crystal	symmetry	system	functional	remark	result
Li2MgSiSe3S	P1	-	N12	-	hole conductivity effective mass (directional harmonic mean) 1.136 m0
CuNbRu2	No. 123	-	DFT-r2SCAN	-	volume per atom 14.0 Å³/atom
AuGaZr	No. 216	-0.75% strain applied along the [001] axis	SevenNet-l3i5 (machine-learned potential)	-	strain energy per atom 0.258 meV atom⁻¹; axial stress under uniaxial loading (tensile positive) -0.519 GPa
In4MgPd2Sr	No. 71	-	PET-OMat-S (machine-learned potential)	-	volume per atom 23.8 Å³/atom
AlIn2Sr3	No. 123	-	rev-vdW-DF2	doubtful: it includes the strain energy of another functional's geometry	ΔEf -0.36 eV/atom
Fe2Pd2Sc3Zr	No. 107	-	DFT-PBEsol	-	D(E) averaged from about 0.4 eV below to about 0.4 eV above EF 0.562 states/eV per atom; polycrystalline shear modulus in the Voigt-Reuss-Hill approximation 51.64 GPa; polycrystalline Young's modulus (Hill) 137.6 GPa; ω_max(Γ) of the simulation cell 293.2 cm^-1; Zr2FePd–Sc2FePd mixing energy (P4/mmm endmembers as reference) -17.04 meV atom⁻¹; Poisson's ratio (Hill) 0.333
MoN2RuTi2	No. 44	-	HISS	-	calculated electronic band gap 0.00 eV
AgBeCuGeSe4	No. 82	-	DFT-r2SCAN	-	volume per atom 21.7 Å³/atom